Calculated properties

crystal & symmetry & case & theory & remark & result \\
\hline
Pd12Ag3Ge & P4/mmm & Ge_Pd^× (site 1 of 5), 32-atom cell, chemical potentials of the pure elements & rev-vdW-DF2 & doubtful: it includes the strain energy of another functional's geometry & formation energy -1.09 eV \\
PdAu5Cu8 & Cmmm & - & EAM (force field) & - & shear modulus (Hill average) 32.22 GPa; Young's modulus (Hill average) 89.84 GPa; highest zone-centre vibration of the computed cell 219.4 cm⁻¹; Poisson's ratio (Hill average) 0.394; longitudinal speed of sound in a polycrystal 3.701 km/s; transverse speed of sound in a polycrystal 1.546 km/s \\
AgBC4PN3 & R3m & - & PBEsol & - & elastic Debye temperature 177.2 K \\
Mg4Y5Zn & P4/mmm & - & SevenNet-0 (machine-learned potential) & - & shear modulus (Hill average) 15.79 GPa; Young's modulus (Hill average) 42.56 GPa; elastic constant C11 63.41 GPa; elastic constant C12 38.81 GPa; elastic constant C13 38.77 GPa; elastic constant C33 60.21 GPa \\